{"formula": "CaCo7Si3", "sg": "I4/mmm", "xc": "r²SCAN", "bulk modulus [GPa]": 149}
{"formula": "NiPt3Al4", "sg": "R3, no. 146", "xc": "r²SCAN", "bulk modulus [GPa]": 194}